amorphous InGaZnO4 with one O atom replaced by N, O site coordinated by one Ga (1.86 Å), one In (2.17 Å) and two Zn (2.18, 2.19 Å) in the pristine host by DD-PBE0 (remark: a learned potential made the glass; not checked against measurements, and a related check on crystals missed; one site in one model) => incorporation energy of ½N2 into the O vacancy (initial charge 0, final charge -1, Fermi energy at the CBM, negative if exothermic) -0.18 eV, incorporation energy of ½N2 into the O vacancy (initial charge +2, final charge -1, Fermi energy at the CBM, negative if exothermic) -1.05 eV